When a VWMoGe6(100) slab (space group Fmm2) (slab thickness = 9.3 Å) is calculated with MS0, the DOS near E_F (about ±0.2 eV) is 0.548 states/eV per atom, the spin polarization near E_F is -10.34 % and the largest single-site spin moment (m_max) is 2.159 μ_B.
We ran PBEsol on TiTaCo2 (space group P4/mmm) and found that its DOS near E_F (about ±0.2 eV) is 0.802 states/eV per atom, its avg. Fermi velocity v_F is 3.053 10⁵ m/s, its polycrystalline shear modulus in the Voigt-Reuss-Hill approximation is 79.67 GPa, its isotropic Young's modulus in the Voigt–Reuss–Hill (VRH) scheme is 213.7 GPa, its second-order elastic constant C11 is 348.4 GPa and its second-order elastic constant C12 is 156.4 GPa.
We ran HSE06 on a (11-20)-oriented film of ZrAuGa (approximately 9 Å thick) and found that its DOS near E_F (about ±0.2 eV) is 0.528 states/eV per atom.
We ran TM on ZrVSe4 (space group P2/m) and found that its DOS near E_F (about ±0.2 eV) is 0.430 states/eV per atom, its spin polarization near E_F is 70.78 % and its largest single-site spin moment (m_max) is 1.321 μ_B.